Computed values

At the r²SCANh, of the electrons alone, at long wavelengths level, ScSbS3 in Pnma shows a refractive index anisotropy (Δn) of 0.222 and a RI of 2.654. At the r²SCANh, of the electrons alone, at long wavelengths level, Hg5Zn7S12 in P2_1, no. 4 shows a refractive index anisotropy (Δn) of 0.040 and a RI of 2.469. At the r²SCAN, of the electrons alone, at long wavelengths level, ZnAl2GeN4 in I-42m, no. 121 shows a refractive index anisotropy (Δn) of 0.003 and a RI of 2.204. According to r²SCAN, of the electrons alone, at long wavelengths, CsNbWO6 in Cc, no. 9 has a refractive index anisotropy (Δn) of 0.080 and a RI of 2.147.